DFT results

We ran r2SCAN+rVV10 on RbAuGa2Br8 (P-3) and found that its theoretical energy gap is 1.79 eV.
We ran r2SCAN+rVV10 on BaHgGeSe4 (Ama2) and found that its electron band mass is 0.48 m₀.
When YSc4S5 (Immm) is calculated with r2SCAN, the theoretical energy gap is 0.00 eV.
When Ti2CoIr2CuIn2 (#115) is calculated with r2SCAN, the 3d orbital population per Cu atom (occupied states) is 9.7, the occupied Cu 3d band centre relative to E_F is -3.33 eV, the 5s orbital population per In atom (occupied states) is 1.2, the occupied In 5s band centre relative to E_F is -7.04 eV, the 5p orbital population per In atom (occupied states) is 2.6 and the occupied In 5p band centre relative to E_F is -3.72 eV.
We ran r2SCAN on ScGa2Ge (#123) and found that its (ρλ)_max (worst transport axis) is 10.5 ×10⁻¹⁶ Ω m².
We ran r2SCAN+U on K2VO(P2O7) (#100) and found that its elastic tensor component C11 is 174 GPa, its elastic tensor component C12 is 67.4 GPa, its elastic tensor component C13 is 22.8 GPa, its elastic tensor component C33 is 47.5 GPa, its elastic tensor component C44 is 19.0 GPa and its elastic tensor component C66 is 62.3 GPa.
We ran r2SCAN on ScRuB4 (#55) and found that its (ρλ)_max (worst transport axis) is 30.1 ×10⁻¹⁶ Ω m².
We ran HSE06 on Li2MnSn3O8 (R-3m) and found that its largest unsigned sphere-projected magnetic moment among manganese sites is 4.28 Bohr magnetons.
We ran r2SCAN+rVV10 shifted to the HSE06 gap on Fr2KDyCl6 (#225) (remark: 4f levels left out) and found that its long-wavelength refractive index is 1.66, its ε_inf is 2.77, its refractive index at 589 nm is 1.69, its V-number is 44, its direct absorption onset at α = 1 μm⁻¹ is 6.58 eV and its theoretical excess of the optical onset over the energy gap is 0.19 eV.
We ran r2SCAN+rVV10 shifted to the HSE06 gap on C17H16ClN3O2 (P-1) and found that its long-wavelength refractive index is 1.94, its ε_inf is 3.76, its refractive index at 589 nm is 2.12, its zero-frequency electronic birefringence Δn(0) is 0.772, its birefringence at 589 nm is 1.116 and its direct absorption onset at α = 1 μm⁻¹ is 2.86 eV.
When Fr2Co3S4 (Ibam) is calculated with r2SCAN+rVV10, the E above hull is 0.0 meV atom⁻¹, the volumetric mass density is 5.61 g/cm^3 and the formation enthalpy with spin-orbit coupling is -0.826 eV per atom.
We ran r2SCAN on CsScF4 (#63) and found that its n-type DOS effective mass is 4.0 m₀, its conduction band effective density of states N_c at room temperature is 2e+20 cm⁻³, its energy separation to the next conduction band is 0.47 eV, its effective mass of holes is 5.7 m₀, its m_dh* is 7.1 m₀ and its effective valence band density of states (300 K) is 4.8e+20 cm⁻³.
When AgPd2O3 (#164) is calculated with HSE06, the theoretical E_g^dir is 1.25 eV, the bandgap calculated with spin–orbit coupling (SOC) is 0.96 eV and the theoretical direct band gap with SOC is 1.24 eV.
We ran r2SCAN on LaMgNiIn3 (#51) and found that its lightness (L*) is 82, its colour parameter a* is 3, its b* is 4 and its C* (CIELAB color) is 5.
We ran r2SCAN+rVV10 on La3MgAlTe7 (P63) and found that its magnitude of the Mg quadrupole coupling constant is 0.295 MHz, its highest zero-field quadrupole resonance frequency of the Mg nuclei is 0.089 MHz, its Al-site V_zz is 0.33 ×10²¹ V/m², its η_Q(Al) is 0.00, its magnitude of the Al quadrupole coupling constant is 1.18 MHz and its highest zero-field quadrupole resonance frequency of the Al nuclei is 0.354 MHz.
When dimorphite (As4S3) (Pnma) is calculated with HSE06, the theoretical E_g^dir is 2.71 eV and the bandgap calculated with spin–orbit coupling (SOC) is 2.71 eV.
When Ba2Sr3In5Sn (#187) is calculated with r2SCAN (remark: metallic, and in good metals electrons carry most of the heat), the ratio of bulk modulus to shear modulus is 1.90, the speed of sound (longitudinal) is 3.18 km/s, the v_t is 1.77 km/s, the Debye-averaged speed of sound is 1.97 km/s, the Debye temperature (Θ_D) is 181 K and the minimum lattice thermal conductivity is 0.36 W/m-K.
We ran r2SCAN on Sr3In5 (#63) and found that its ω_p is 2.51 eV, its v_F,rms is 5.15 ×10⁵ m/s, its ρλ is 41.6 ×10⁻¹⁶ Ω m², its smallest intraband plasma frequency is 1.81 eV, its maximum plasma frequency is 3.36 eV and its ρλ product along the best axis is 23.2 ×10⁻¹⁶ Ω m².
When ThV4O12 (#142) is calculated with r2SCAN, the basal-plane hole effective mass is 13 m₀.
We ran r2SCAN on Yb3Ga8 (Immm) and found that its Im ε_inter at ħω = 0.5 eV is 81, its Im ε_inter at ħω = 0.75 eV is 49, its Im ε_inter at ħω = 1 eV is 28, its Im ε_inter at ħω = 1.25 eV is 21, its Im ε_inter at ħω = 1.5 eV is 21 and its Im ε_inter at ħω = 2 eV is 24.
We ran r2SCAN on MoPd12Ga3 (#123) and found that its d_NN(Pd–Ga) is 2.66 angstrom, its d_NN(Mo–Pd) is 2.72 angstrom and its shortest Pd–Pd bond length is 2.72 angstrom.
When Ru3Al2Si3 (#2) is calculated with r2SCAN, the elastic tensor component C11 is 343 GPa, the elastic tensor component C12 is 127 GPa, the elastic tensor component C13 is 118 GPa, the elastic tensor component C22 is 337 GPa, the elastic tensor component C23 is 128 GPa and the elastic tensor component C33 is 360 GPa.
We ran r2SCAN on TaMoIr6 (#123) and found that its reflectance at 450 nm is 64 %, its reflectance at 550 nm is 62 %, its reflectance at 633 nm is 63 % and its reflectance at 650 nm is 63 %.
We ran r2SCAN on Mg2Au (#189) and found that its shear modulus is 22.6 GPa, its elastic modulus (E) is 60.9 GPa, its Poisson ratio is 0.35, its volumetric mass density is 6.98 g/cm^3, its bulk modulus under hydrostatic loading is 64.8 GPa and its Ranganathan–Ostoja-Starzewski anisotropy index is 4.8.